Task: estimate the harmonic transition-state theory on optB88-vdW//rev-vdW-DF2 result for *CH3CH(CH3)OH → *CH3CH(CH2)OH + *H on CH2CHCH2*-precovered Mo(110), 2.7 CH2CHCH2* nm⁻² (1.12 nm² cell) (remark: the same calculation in rev-vdW-DF2 missed its lab check on clean surfaces' barriers; any barrier to entering the layer is left out; may be too fast, as any rise to the separated fragments isn't counted).
Answer: log10 of the probability of reaction per impinging gas molecule at 300 °C, provided the layer does not block it -5.8

Task: estimate the ωB97M-V/SMD//B3LYP-D4 result for the aqueous reaction in which water splits the Si-O bond of SiF3-OPO(OH)2 (a molecular model of phosphosilicate glass) (3 further explicit waters, in pure water, associative path) (remark: this method missed its lab check; the change with temperature is unreliable).
Answer: activation free energy at 80 °C (largest rise from the reactants or any earlier minimum) 21.4 kJ/mol and log10(k_Eyring/s⁻¹) per bond at 80 °C in pure water 9.7

Q: What does optB86b-vdW give for a bilayer of HfSSe (Se-Hf-S from the bottom) on GaSe in AbbA CaB stacking (sites lettered from the bottom, anions in capitals, strained to a common lattice) (remark: not checked against measurements)?
A: The VBM relative to the vacuum level above is -5.828 eV and the conduction band minimum relative to the top vacuum level is -5.101 eV.

Task: estimate the r2SCAN+rVV10 result for an unsupported ultrathin film of alpha-phase Ga2O3 (corundum, R-3c) consisting of 9 cation layers parallel to (10-10) (indexed on a 5.0 × 5.0 × 13.4 Å cell, bare) (remark: not checked against measurements).
Answer: longitudinal surface stress along the 4.99 Å edge of the surface cell (negative if compressive) 1.45 N/m, in-plane surface stress normal to the 4.99 Å lattice vector (positive = tensile) 0.40 N/m and shear surface stress along the 4.99 Å cell edge (absolute value) 0.05 N/m

Q: What does r2SCAN on HSE06 geometries give for Rh at the Al position (Rh_Al) in sapphire (alumina) (charge -3, spin 1/2, about C1 symmetry, nucleus: O with 4 Al at 1.85 to 2.00 Å, 2.97 Å from the atom with the most spin) (remark: this charge is never the stable one; in a test radical the isotropic part was over 25% off the all-electron value)?
A: The ¹⁷O isotropic hyperfine coupling constant is -18.4 MHz and the axial component of the ¹⁷O hyperfine tensor, (A∥ − A_iso)/2 is -2.68 MHz.

Task: estimate the rev-vdW-DF2 result for an ordered monolayer of the sulfonic acid C8H18O3S (R-SO3H → RSO3* + H*, R = octyl, H* on a surface anion) on uncoated MgO(100) substrate (3.25 molecules per nm², 2 per cell) (remark: this kind of calculation missed its lab check; such changes were mostly too negative).
Answer: work function shift ΔΦ on coating (vacuum-level step, excluding band bending) 0.88 eV

Task: estimate the ωB97M-V/SMD//B3LYP-D4 with 12 explicit outer waters result for the aqueous half-reaction [Cu(C6H15NO3)(H2O)]²⁺ + e⁻ ⇌ [Cu(C6H15NO3)(H2O)]⁺ (ligand, in any protonation state: triethanolamine) (remark: the method's mean absolute error on like measurements is 0.19 V).
Answer: standard-state reduction potential referenced to SHE 0.04 V

Q: What does harmonic transition-state theory on optB88-vdW//rev-vdW-DF2 give for the reaction SiCl4* → SiCl3* + Cl* on Co/Si-terminated CoSi(100) precovered with 1.9 (EtCp) per nm² (1.56 nm² cell) (remark: the same calculation in rev-vdW-DF2 missed its lab check on clean surfaces' barriers; DFT didn't follow the whole path; may be too fast, as any rise to the separated fragments isn't counted)?
A: The log10(k_f/s⁻¹) at 200 °C is 8.1, the log10(k_f/s⁻¹) at 300 °C is 8.9 and the log10(k_f/s⁻¹) at 400 °C is 9.4.

Task: estimate the r²SCAN result for substitutional Zn (Zn_C) in cubic diamond (carbon) (neutral, 2 unpaired electrons) (remark: rough, as its spin state depends on the k-points).
Answer: smallest eigenvalue of the on-site force-constant matrix of Zn 23.6 eV/Å², on-site force constant of Zn along the intermediate principal axis 23.6 eV/Å² and maximum principal value of the onsite force-constant tensor Φ_ii of the zinc atom 41.9 eV/Å²

Task: estimate the LAK ΔSCF on r2SCAN geometries result for an In atom (neighbours O at 2.12, 2.13, 2.20, 2.22, 2.25 and 2.42 Å; nearest metal In at 3.25 Å) in amorphous In-Zn mixed oxide with a molar In-to-Zn ratio of 2:1 (defect-free, quenched sample 8) (remark: not checked against measurements; a learned potential made the glass).
Answer: In 3d XPS binding energy shift vs. the mean over In atoms in the defect-free film 0.09 eV

Task: estimate the HSE06 result for Ta at the Ga position (Ta_Ga) in gallium arsenide (charge +1, spin 1/2, about D2d symmetry, nucleus: Ga with 4 As at 2.45 to 2.50 Å, 4.04 Å from the atom with the most spin, mean of 4 alike).
Answer: Voronoi spin population of the atom -0.001 electrons, net p-electron spin within the atom's projector augmented-wave sphere -0.002 electrons and d-orbital spin population in the atom's PAW sphere -0.001 electrons

Task: estimate the r2SCAN molecular dynamics result for the recoil ejection of InF from the surface of restructured form of amorphous InGaZnO4 with OH, subsequently with OH swapped for F at 3.4/nm² (kick along the outward normal to the group InF as a whole, which has 4 In-O and 1 In-F bonds to the surface and whose In lies 1.99 Å below the highest atom, 1.16 nm² cell at 0 K, one trajectory after a recoil of 8.959 eV, the departing fragment being the kicked atoms with any ligands that hung on them, less any that have broken away) (remark: may be off, as the trajectory didn't conserve energy well; a learned potential made the glass).
Answer: departing fragment's kinetic energy normal to the surface at 193.3 fs 0.24 eV, departing fragment's kinetic energy normal to the surface at 269.8 fs 0.46 eV, departing fragment's kinetic energy normal to the surface at 335.8 fs 0.34 eV, departing fragment's kinetic energy normal to the surface at 421.3 fs 0.25 eV and departing fragment's kinetic energy normal to the surface at 497.8 fs 0.39 eV